crystal & case & theory & energy of mixing from Bi3SbSe6 and Bi3SbS6 as such sheets [meV/atom] \\
\hline
Bi6Sb2Se7S5 & sheet & GGA-PBEsol & 5.773 \\